ordered W₀.₂₅Mo₀.₇₅SSe (space group Cm, monoclinic), +3% [001] uniaxial strain | PBE+D3(BJ) | directional harmonic mean hole mass ⟨1/mh*⟩⁻¹: 0.748 m₀ | strain energy: 9.560 meV atom⁻¹ | uniaxial stress (tension positive): 5.372 GPa
BeS2 (space group Cccm), +1.5% biaxial strain in the (001) plane | SCAN | directional harmonic mean hole mass ⟨1/mh*⟩⁻¹: 0.301 m₀ | strain energy: 3.411 meV atom⁻¹ | mean biaxial stress (tension positive): 1.742 GPa